rev-vdW-DF2 run on GeSSe (space group P2₁/c) finished: formation energy = -0.31 eV/atom
DFT-LDA run on Ti₄AlC₂S (space group P-6m2) (remark: doubtful: it includes the strain energy of another functional's geometry) finished: formation energy = -1.12 eV/atom